Calculated properties

At the rev-vdW-DF2 level, MgTaPt2 in P4/mmm shows a near-Fermi-level density of states (DOS, window half-width ≈ 0.2 eV) of 0.366 states/eV per atom and an average band velocity magnitude at EF of 6.443 10⁵ m/s. At the r2SCAN+SOC level, the (100) TaMo surface in C2/m (7.9 Å film) (remark: doubtful: it includes the strain energy of another functional's geometry) shows a surface formation energy of 3.14 J m⁻². At the r2SCAN level, Y3ScAl2N6 in C2/m shows a harmonic average of the effective mass of holes over crystal directions of 0.479 mₑ, a VRH shear modulus G of 103.5 GPa, a VRH Young's modulus of 257.0 GPa, a ΔH_mix relative to Sc2AlN3 (C2/m) and Y2AlN3 (C2/m) of 40.40 meV per atom, an isotropic Poisson ratio (VRH) of 0.242 and a speed of sound (longitudinal, polycrystalline) of 7.769 km s⁻¹. At the r2SCAN level, La substituting for Ba in Ba2ThAg2Se5 in C2/m (1 in 6) shows an energy of substitution of 0.70 eV.